DFT results

| Crystal | Case | Theory | Remark | Shortest bond from adsorbate N to surface Mo [Å] | N-H bond length within the adsorbate [Å] |
|---|---|---|---|---|---|
| NH3 adsorbed on Mo(321) precovered with 9.0 C per nm² | 1.11 nm² cell | rev-vdW-DF2 | the surface itself rearranges; the search may have missed a lower arrangement of the layer; may include a further rebuilding of the surface | 2.25 | 1.02 |